tetragonal Nb-Be compound Nb3Be2 (space group No. 127)
functional: RPBE
remark: not checked against measurements
squared Drude plasma energy (along a): 14.9 eV²
squared Drude plasma energy (along c): 25.0 eV²

bare W(110), reaction MoCl5 → MoCl4* + Cl* at a full inhibitor layer of 1-hexyne (bound by BuCCH → C6H9* + ½ H2; 5.4 per nm²), less one molecule per cell,, 1.48 nm² cell
functional: optB88-vdW//r2SCAN+rVV10
remark: not checked against measurements; an unconfirmed saddle; other bonds change too; the adsorbed precursor is ionized, so this holds only at about one per cell; the inhibitors move aside, over an unknown barrier; the top may be a constrained point on the way into the layer
activation barrier (from the adsorbed state): 0.62 eV

amorphous oxide with a metal composition of In:Ga:Zn = 1:3:2, Zn atom (bonded to 4 O; 3.99 Å from the defect) at interstitial H (charge -1; as H on metal; nearest metals Zn at 1.6 Å, In at 2.1 Å, Ga at 2.4 Å, Ga at 3.1 Å and Ga at 3.2 Å)
functional: HSE06 on r2SCAN geometries
remark: such values missed their lab check; a learned potential made the glass; usually not the lowest form at this charge; includes a lasting rearrangement of the glass
quadrupole coupling C_Q of ⁶⁷Zn: -12.3 MHz

fluorinated silicate glass (SiOF) containing 7 at.% F (Si36F8O68 cell), reaction Si-F + HBr → Si-Br + HF of one molecule with one Si-F bond, for one reaction site picked to give a low-energy transition state, where F bonded to 1 Si is displaced from Si bonded to 1 F and 3 O, breaking a 1.58 Å bond
functional: transition-state theory on r2SCAN+rVV10
remark: not checked against measurements; the glass is a bond-switching model; no tunnelling or back reaction
log10 of the prefactor in s⁻¹ (including the zero-point term, 25 °C): 12.1
log10 of the rate constant in s⁻¹ (once the molecule is beside the bond, 400 °C): -1.8
log10 of the rate per bond in s⁻¹ (in equilibrium with the gas at 1 bar, 400 °C): -5.3
log10 of the prefactor in s⁻¹ (including the zero-point term, 400 °C): 11.8
log10 of the rate constant in s⁻¹ (once the molecule is beside the bond, 900 °C): 3.8
log10 of the rate per bond in s⁻¹ (in equilibrium with the gas at 1 bar, 900 °C): -0.6

gaseous GaO(OH), name: hydroxooxogallium
functional: r2SCAN-D4//ωB97X-D3(BJ)
remark: not checked against measurements
vertical ionization energy: 10.12 eV
adiabatic ionization energy: 9.91 eV
vertical electron affinity: 0.67 eV
adiabatic electron affinity: 1.35 eV
anion vertical detachment energy: 2.47 eV

Cl-terminated Si0.5Ge0.5(100)-(2×1) (one Cl per dimer atom), recoil ejection of GeCl from the surface, kick 25° from the outward normal at a random open azimuth to the group GeCl as a whole, which has 2 Ge-Ge and 1 Ge-Si bonds to the surface and whose Ge lies 2.05 Å below the highest atom, 1.22 nm² cell at 0 K, one trajectory after a recoil of 7.157 eV
functional: r2SCAN molecular dynamics
greatest force pulling the GeCl back: 3.50 eV/Å
rise of the GeCl at the greatest force: 0.950 Å
angle of its flight from the normal (as the GeCl comes clear): 40 degrees
kinetic energy of its lateral motion (as the GeCl comes clear): 0.44 eV
kinetic energy of its rotation and vibration (as the GeCl comes clear): 0.12 eV
kinetic energy of the slab (as the GeCl comes clear): 0.76 eV

an isolated pair of neutral Kr and Ir atoms, lowest electronic state found, relative to the separate atoms
functional: scalar-relativistic LDA
remark: not checked against measurements; lacks spin-orbit coupling, which matters here
interaction energy (1.1 Å apart): 139.0 eV
interaction energy (1.2 Å apart): 87.40 eV
interaction energy (1.3 Å apart): 55.14 eV
interaction energy (1.4 Å apart): 34.66 eV
interaction energy (1.5 Å apart): 21.54 eV
interaction energy (1.6 Å apart): 13.13 eV

a-InGaZnO4 (low density, 5.53 g/cc), Ga atom (bonded to 4 O at 1.85 to 1.87 Å), quenched structure 4, no defects
functional: HSE06 on r2SCAN geometries
remark: such values missed their lab check; a learned potential made the glass; the sign means little, as η is near 1
quadrupole coupling C_Q of ⁷¹Ga: 7.8 MHz

uncovered (111) face of copper, C atom (in C6H6N; bonded to H and 2 C, and to Cu of the surface) of the adsorbed product of the step aniline → NHPh* + H* (aniline dissociates at a bond to H), at a coverage of 1.14/nm²
functional: PBEsol ΔSCF on r2SCAN+rVV10 geometries
remark: its lab check passed, but had no case like this; the product may have lower forms
core-level C 1s binding energy (from the Fermi level, calibrated to one measured line): 284.29 eV

zincblende gallium phosphide, zinc-oxygen pair (Zn_Ga–O_P), N↑ − N↓ equivalent to 0 μB at q = 0 and 1 μB at q = -1
functional: HSE06
remark: one charge is never the lowest (negative U); one vibration describes it poorly; such barriers missed their lab check, and real ones can be far lower
classical capture barrier from the configuration-coordinate curves (electron capture at charge 0): 0.14 eV

atomic I adsorbed on hydroxylated α-Al2O3(0001), with 15.3 bridging OH per nm², surface coverage 0.73 /nm²
functional: RPBE-D3//r2SCAN+rVV10
remark: not checked against measurements
adsorption energy (negative if bound): -0.85 eV
adsorption energy (against half a free I2 molecule): 0.15 eV

aqueous reaction between the OH⁻ anion and Si(OH)3-C(SiH3)3 (a cluster analogue of SiC or SiCO) that breaks the Si–C linkage, plus 3 explicit H2O, etchant conc. 1 M, proceeding associatively
functional: r2SCAN-D4/SMD//B3LYP-D4
remark: this method missed its lab check
Gibbs energy barrier at 25 °C (largest rise from the reactants or any minimum reached first): 65.9 kJ/mol
log10 of the Eyring rate per bond in s⁻¹ (25 °C, 1 mol/L of etchant): 1.3